Simulation summary

Formula & System & Method & Vibrational frequency of S in the fixed host (lowest of three modes) [cm⁻¹] & Vibrational frequency of S in the fixed host (middle of three modes) [cm⁻¹] & Vibrational frequency of S in the fixed host (highest of three modes) [cm⁻¹] \\
\hline
S(ads) on the Si-terminated (111) face of NiSi2 & 2.0 S atoms/nm², most stable site & rev-vdW-DF2 & 114 & 139 & 297 \\